Simulation summary

r2SCAN run on Be8Cd15O24Pd [P1] finished: net magnetic moment = 0.00 μB per atom
r²SCAN+rVV10 run on InN2Zr3 [P63/mmc] finished: net magnetic moment = 0.00 μB per atom
r²SCANh run on O32Sn15Zr [Fmmm] finished: net magnetic moment = 0.00 μB per atom
r2SCAN run on OsPuSi [Pnma] finished: net magnetic moment = 0.00 μB per atom
r²SCAN+D4 run on As3PSi2Zn2 [C2] finished: net magnetic moment = 0.00 μB per atom
r2SCAN run on Ge3Pd2Y3 [Cmcm] finished: net magnetic moment = 0.00 μB per atom
HSE06 run on CaO5Sr4 [R-3m] finished: net magnetic moment = 0.00 μB per atom
r2SCAN run on Cu11Al9 [P2/m] finished: net magnetic moment = 0.00 μB per atom
r2SCAN run on Ba16Ge16NiSi15 [R3] finished: net magnetic moment = 0.00 μB per atom
r2SCAN run on SbSc3Se2 [P-3m1] finished: net magnetic moment = 0.00 μB per atom
r²SCANh run on Sr23LuSn4O32 [Cmmm] finished: net magnetic moment = 0.00 μB per atom
r2SCAN run on GePdTe [Pca21] finished: net magnetic moment = 0.00 μB per atom
PBEsol run on AsCe4S3 [I4/mmm] (remark: the magnetic order is undecided) finished: net magnetic moment = 0.00 μB per atom
r²SCAN+rVV10 run on Mg2Sb2Sr [P-3m1] finished: net magnetic moment = 0.00 μB per atom
PBEsol run on Cr2Ge5Ti4 [Ibam] finished: net magnetic moment = 0.00 μB per atom
HSE06+D3 run on GeHgSb2 [I-42d] finished: net magnetic moment = 0.00 μB per atom